At the r2SCAN+rVV10 level, the etch step (*C)2(*CH)CH + H2O(g) → (*C)(*CH)CH(OH) + *CH (H2O breaking the C-C back bond) on diamond(100)-(2×1), with one H on each dimer atom (1.01 nm² cell) shows a C-O distance at the transition state (a bond that the reaction forms) of 2.17 Å, a C-H distance at the transition state (a bond that the reaction forms) of 1.14 Å, a scissile O–H bond length in the transition structure of 1.88 Å, a TS bond distance of the C–C bond cleaved in the reaction of 2.31 Å and a lower limit for the imaginary reaction-coordinate frequency of the activated complex of 384 1/cm.